Computed values

orthorhombic TiCuIn (space group Cmcm) was studied in DFT (r2SCAN), where its mass density equals 7.64 g/cm³, its formation energy with respect to competing phases equals 43 meV per atom, its cohesive energy equals 3.82 eV atom⁻¹ and its N(EF) equals 0.47 per eV per atom.